Within DFT-r2SCAN, BaHg2O2Cl2 (space group P4/mbm) (for T = 300 K) is found to have a median mean free path (MFP) of heat-conducting phonons of 20 nm, a median v_g (heat carriers) of 1.5 km s⁻¹ and a median lifetime of heat-carrying phonons of 11 ps.
delta-dinickel silicide (for T = 600 K) was studied in DFT-r2SCAN, where its median mean free path (MFP) of heat-conducting phonons equals 4.8 nm, its median v_g (heat carriers) equals 2.8 km s⁻¹ and its median lifetime of heat-carrying phonons equals 1.6 ps.